Simulation summary

BeHg3S4 (space group P-43m) by HSE06+BSE -> median energy of the optical transitions 4.385 eV